Crystal	Symmetry	experiment	Method	Result
C₅H₆N₄O	P2₁, no. 4	-	r2SCAN+rVV10 shifted to the HSE06 gap	refractive index at 589 nm (along a) 1.70; refractive index at 589 nm (perpendicular to the ab plane) 2.07; refractive index at 589 nm (along b) 2.18
orthorhombic F₃Y	Pnma, no. 62	refractive index = 1.46 (at 2500 nm)	r2SCAN shifted to the HSE06 gap	refractive index at 589 nm (along a) 1.59; refractive index at 589 nm (along b) 1.57; refractive index at 589 nm (along c) 1.55
F₅KPd	C2/c, no. 15	-	r2SCAN shifted to the HSE06 gap	refractive index at 589 nm (along b) 1.64; refractive index at 589 nm (at 16° from c) 1.67; refractive index at 589 nm (at 54° from a) 1.72
CKLiMnO₇P	P2₁, no. 4	-	r2SCAN+U shifted to the HSE06 gap	refractive index at 589 nm (at 25° from a) 1.58; refractive index at 589 nm (along b) 1.69; refractive index at 589 nm (at 24° from c) 1.72
Nd₂PrRb₃Te₆	C2/m, no. 12	-	r2SCAN+rVV10 shifted to the HSE06 gap	refractive index at 589 nm (perpendicular to the ab plane) 2.60; refractive index at 589 nm (along b) 2.92; refractive index at 589 nm (along a) 2.92
KNaS₄W	P2₁/m, no. 11	-	r2SCAN+rVV10 shifted to the HSE06 gap	refractive index at 589 nm (at 5° from c) 2.44; refractive index at 589 nm (nearly perpendicular to the bc plane) 2.46; refractive index at 589 nm (along b) 2.51
Br₃Cl	P-1, no. 2	-	r2SCAN+rVV10 shifted to the HSE06 gap	refractive index at 589 nm (at 50° from b) 1.63; refractive index at 589 nm (at 47° from c) 2.62; refractive index at 589 nm (at 45° from c) 2.75
AuFr₅O₂Po	P4/mmm, no. 123	-	r2SCAN+rVV10 shifted to the HSE06 gap	refractive index at 589 nm (across c) 2.11; refractive index at 589 nm (along c) 2.23
BiCl₆Y	C2, no. 5	-	r2SCAN+rVV10 shifted to the HSE06 gap	refractive index at 589 nm (perpendicular to the ab plane) 1.91; refractive index at 589 nm (along a) 1.98; refractive index at 589 nm (along b) 1.98
NNiOSc	P4/mmm, no. 123	-	r2SCAN shifted to the HSE06 gap	refractive index at 589 nm (across c) 2.94; refractive index at 589 nm (along c) 2.78
Ca₂HgS₆U	R3, no. 146	-	r2SCAN+rVV10 shifted to the HSE06 gap	refractive index at 589 nm (across c) 2.79; refractive index at 589 nm (along c) 2.54
BaCr₂Nb₂O₁₁	C2, no. 5	-	r2SCAN+U shifted to the HSE06 gap	refractive index at 589 nm (at 47° from a) 2.43; refractive index at 589 nm (along b) 2.47; refractive index at 589 nm (at 28° from c) 2.47
C₈H₂₀N₄P₂S₂	P2₁/c, no. 14	-	r2SCAN+rVV10 shifted to the HSE06 gap	refractive index at 589 nm (along a) 1.71; refractive index at 589 nm (along b) 1.73; refractive index at 589 nm (perpendicular to the ab plane) 2.03
K2SrOsO6	I4/m	-	r2SCAN shifted to the HSE06 gap	refractive index at 589 nm (across c) 2.50; refractive index at 589 nm (along c) 2.48
CuC₁₀N₂H₆I₄Br₂	P-1, no. 2	-	r2SCAN+rVV10 shifted to the HSE06 gap	refractive index at 589 nm (at 46° from c) 1.87; refractive index at 589 nm (at 28° from b) 1.95; refractive index at 589 nm (at 37° from a) 2.32
O₉Sb₂Sr₄	P2₁/c, no. 14	-	r2SCAN shifted to the HSE06 gap	refractive index at 589 nm (along b) 1.91; refractive index at 589 nm (at 45° from c) 1.91; refractive index at 589 nm (at 20° from a) 1.92